[r2SCAN+rVV10] CsRb5H6 [C2/m]: calculated least direct gap = 3.05 eV
[r²SCAN] Sr2MgAu4Zn3 [P-4m2]: states at Fermi level with spin-orbit coupling = 0.40 per eV per atom
[r²SCAN] Zr3Ni3Bi4 [I-43d]: r2SCAN gap without the coupling = 0.57 eV
[r²SCAN] Ca3Ag2InAl6 [R-3m]: interband ε2 (0.5 eV) = 85, interband ε2 (0.75 eV) = 53, interband ε2 (1 eV) = 35, interband ε2 (1.25 eV) = 28, interband ε2 (1.5 eV) = 24, interband ε2 (2 eV) = 20
[r²SCAN] Hf3Zr3AuSb2 [P-62m]: quadrupole coupling size (Zr) = 26.7 MHz, highest NQR line (Zr) = 7.23 MHz, field gradient Vzz (Sb) = 1.92 ×10²¹ V/m², field gradient's asymmetry (Sb) = 0.00, quadrupole coupling size (Sb) = 25.2 MHz, highest NQR line (Sb) = 7.56 MHz
[r²SCAN] MgIr4Zn2Sn [P4/mmm]: colour CIELAB (L*) = 75, colour CIELAB (a*) = 0.00, colour CIELAB (b*) = 1, colour CIELAB (C*) = 1
[r²SCAN] Eu3SiO6 [Cmc21]: magnetisation = 1.55 T, spin polarisation at Fermi level = 100 %
[r²SCAN] Li2Mg2PdAuGa2 [P-4m2]: daylight through a 10 nm film = 76 %, width of hyperbolic range = 0.00 eV, mean interband ε2 from 800 to 2500 nm = 15
[r²SCAN] Rh6PdPt [C2/m]: nearest neighbours (Rh–Pd) = 2.70 Å, nearest neighbours (Rh–Pt) = 2.70 Å, nearest neighbours (Rh–Rh) = 2.70 Å
[r²SCAN] MgGaAlO4 [P4122]: mean Bader charge (Mg) = 1.75 e, mean Bader charge (Ga) = 1.99 e, mean Bader charge (Al) = 2.59 e, mean Bader charge (O) = -1.58 e
[r2SCAN+rVV10] Na2ZrSb2Se6 [C2/m]: electron effective mass = 0.98 electron masses
[r²SCAN] Ca2RuF8 [C2/m]: elastic constant (C46) = 13.7 GPa
[r²SCAN] ScCo2Sb [Fm-3m]: absorption of a small sphere in water (400 to 700 nm) = 8.7 μm²/μm³, absorption of a small sphere in water (700 to 1350 nm) = 1.8 μm²/μm³
[r2SCAN+U+rVV10] NaTlWCl6 [P-31c]: volume = 29.2 Å³ per atom
[r2SCAN+rVV10] LiBa2AsO [P21/m]: electron mass (along b) = 0.28 m_e, electron mass (at 3° from c) = 0.55 m_e, electron mass (at 3° from the normal to the bc plane) = 3.1 m_e
[r2SCAN+U] PuTa2O7 [C2/m]: magnetisation = 0.39 T